DFT results

| crystal | symmetry | system | functional | remark | ΔE_sub [eV] |
|---|---|---|---|---|---|
| tetragonal Pt-Pd-Ag compound PtPd6Ag | P4/mmm, tetragonal | Cu on the Pt site (Cu_{Pt}), 1 of 4 replaced | r2SCAN meta-GGA | - | -0.28 |
| thortveitite (scandium disilicate) | - | Se on the Si site (Se_{Si}), 1 of 8 replaced | DFT (PBEsol) | - | 7.99 |
| scheelite-type scandium vanadate | - | Nb on the Sc site (Nb_{Sc}), 1 of 8 replaced | DFT (PBEsol) | - | 2.91 |
| monoclinic rubidium thallium sulfide RbTlS5 | Cm, monoclinic | Te on the S site (Te_{S}) (site 3 of 3), 1 of 20 replaced | MACE-MPA-0 (machine-learned potential) | - | 0.19 |
| rhombohedral barium rhodium oxide BaRh4O8 | R-3m, rhombohedral | Se on the O site (Se_{O}) (site 1 of 2), 1 of 16 replaced | MS-PBEl | doubtful: it includes the strain energy of another functional's geometry | 1.25 |
| orthorhombic Rh-Cu-Al compound Rh4CuAl3 | Pmmm, orthorhombic | Ni on the Cu site (Ni_{Cu}), 1 of 4 replaced | HSE06 hybrid DFT | - | 0.29 |
| triclinic tungsten titanium molybdenum telluride W2TiMoTe8 | P1, triclinic | Al on the Mo site (Al_{Mo}), 1 of 4 replaced | HSE06 hybrid DFT | doubtful: it includes the strain energy of another functional's geometry | 0.76 |
| TaPtSe2Te2 | P-3m1 | P substituting for Se, 1 in 8 | r2SCAN+rVV10 | - | 0.49 |
| cubic Ta-Ir compound Ta3Ir | Pm-3n, cubic | Ti on the Ta site (Ti_{Ta}), 1 of 24 replaced | DFT (PBEsol) | doubtful | -0.27 |
| tetragonal indium monotelluride | I4/mcm, tetragonal | Lu on the In site (Lu_{In}) (10-fold site), 1 of 16 replaced | SCAN+rVV10 | doubtful: the cell's symmetry or starting geometry may have kept it from a lower structure | -1.11 |
| SnHg3Se4 | I-42m | Al substituting for Sn, 1 in 4 | PET-MAD-S 1.6 (machine-learned potential) | - | -1.63 |
| tetragonal ordered Cd0.75Hg0.25Te | I-42m, tetragonal | Sb on the Te site (Sb_{Te}), 1 of 16 replaced | MACE-MPA-0 (machine-learned potential) | - | 1.01 |
| orthorhombic Sr-Au-Cu-Ga compound Sr2Au3CuGa4 | C222, orthorhombic | Ge on the Ga site (Ge_{Ga}) (site 1 of 3), 1 of 12 replaced | HSE06 hybrid DFT | doubtful: it includes the strain energy of another functional's geometry | 0.27 |
| Ruddlesden–Popper Sr3Ti2O7 | - | Se on the O site (Se_{O}) (site 1 of 3), 1 of 28 replaced | r2SCAN+rVV10 | - | 5.66 |
| hexagonal zirconium indium nitride Zr4InN3 | P63/mmc, hexagonal | O on the N site (O_{N}) (site 2 of 2), 1 of 18 replaced | r2SCAN meta-GGA | - | -1.07 |
| rhombohedral scandium cadmium tin oxide Sc2CdSnO6 | R3, rhombohedral | Ti on the Sc site (Ti_{Sc}) (site 2 of 2), 1 of 8 replaced | r2SCAN+D3(BJ) | - | 2.40 |
| Pt3Al | I4/mcm | Sb substituting for Pt (site 1 of 2), 1 in 24 | PET-OMat-S (machine-learned potential) | - | 0.61 |
| orthorhombic yttrium orthoaluminate | Pnma, orthorhombic | C on the O site (C_{O}) (5-fold site), 1 of 24 replaced | AM05 | doubtful: it includes the strain energy of another functional's geometry | 9.51 |
| orthorhombic As1 Bi3 S6 | Cmc21, orthorhombic | Te on the S site (Te_{S}) (next to 1 As and 3 Bi), 1 of 24 replaced | MACE-MPA-0+D3(BJ) (machine-learned potential) | - | 0.65 |
| trigonal Cd3 Se5 Te1 Zn3 | P3m1, trigonal | Cl on the Se site (Cl_{Se}) (site 2 of 5), 1 of 15 replaced | optB86b-vdW | doubtful: it includes the strain energy of another functional's geometry | 0.54 |
| monoclinic yttrium silver indium sulfide Y3Ag4InS8 | C2/m, monoclinic | Cu on the Ag site (Cu_{Ag}) (site 1 of 3), 1 of 8 replaced | vdW-DF3-opt1 | doubtful | 0.08 |
| orthorhombic zirconium pyrophosphate | Pnnm, orthorhombic | Si on the P site (Si_{P}), 1 of 8 replaced | DFT (PBEsol) | - | 1.02 |
| hexagonal tantalum vanadium telluride TaV3Te8 | P-6m2, hexagonal | Sb on the Te site (Sb_{Te}) (site 4 of 4), 1 of 24 replaced | r2SCAN+rVV10 | doubtful: it includes the strain energy of another functional's geometry | 0.83 |
| hexagonal Y-Ga-Bi compound Y10Ga3Bi3 | P-62m, hexagonal | Zr on the Y site (Zr_{Y}) (next to 3 Bi, 2 Ga and 10 Y), 1 of 20 replaced | SevenNet-0 (machine-learned potential) | - | 0.70 |